Computed values

According to r2SCAN+SOC, a neutral In interstitial in BaZnIn in C2/m (24-atom cell, from the pure elements) (remark: doubtful: it includes the strain energy of another functional's geometry) has a formation energy of -0.12 eV.